Computed values

crystal & theory & shortest bond from adsorbate Mo to surface Mo [Å] & minimum adsorbate–surface C–Mo distance [Å] & minimum adsorbate–surface H–Mo distance [Å] & minimum adsorbate–surface O–Mo distance [Å] & intra-adsorbate C–H bond length [Å] & maximum Mo-C bond length within the adsorbate [Å] \\
\hline
Mo(CH2CHCH2)Cp(CO)2 adsorbed on Mo(110) & rev-vdW-DF2 & 2.65 & 2.08 & 2.08 & 2.06 & 1.15 & 2.60 \\